First-principles data

With HSE06+SOC, we obtain for conduction electrons in Ba₂P₂TeO₉ [P1̄] a thermoelectric power at 300 K and a carrier density of 1e+18 cm⁻³ of -604 μV K⁻¹, a thermoelectric power at 300 K and a carrier density of 1e+19 cm⁻³ of -406 μV K⁻¹, a thermoelectric power at 300 K and a carrier density of 1e+20 cm⁻³ of -209 μV K⁻¹ and a thermoelectric power at 300 K and a carrier density of 1e+21 cm⁻³ of -42 μV K⁻¹. Calculations on Li₈PtO₆ [R3̄] with DFT-r2SCAN yield a nearest-neighbour bond length d(Li–O) of 1.87 angstrom and a nearest-neighbour bond length d(Pt–O) of 2.06 angstrom. Calculations on Mg₄ZrN₄ [P1̄] (at 600 K) with DFT-r2SCAN yield an upper cut-off frequency enclosing 50% of the integrated spectral thermal conductivity κ(ω) for 100 nm grains of 82 cm^-1 and an upper cut-off frequency enclosing 90% of the integrated spectral thermal conductivity κ(ω) for 100 nm grains of 287 cm^-1. Calculations on Nb3N2 [R-3c] with DFT-r2SCAN yield an a-axis resistivity at 300 K of 49 uOhm cm and a ρ_c(300 K) of 43 uOhm cm.